Computed values

Formula, Space group, Case, Functional, Remark, Result
Pd3Te2, R32, -, TM, -, computed energy gap 0.0 eV
Ga2BP3, No. 156, "biaxial ε_∥ = -1.5%, (0001) plane", TPSSh, -, computed minimum direct energy gap 1.742 eV
Co2LaSrN2, No. 115, in the SrLaRh2N2 lattice, PBEsol, -, magnetic moment 0.1 μ_B/atom
LaFeGe3, I4mm, -0.75% biaxial strain in the (001) plane, HSE06, -, computed energy gap 0.0 eV
BaAgAuF6, C2, -, r²SCAN, doubtful, CBM effective mass 2.75 m_e
TiTe2, Cm, -, SCAN+rVV10, -, density of states within about 0.4 eV of the Fermi energy 0.561 states/eV per atom
Sn2GePb9, No. 156, -, HISS, -, lowest zone-center optical phonon frequency (negative if imaginary) 13.98 1/cm
Ir4Nb, No. 87, -, PBEsol, -, mean atomic volume 15 Å^3/atom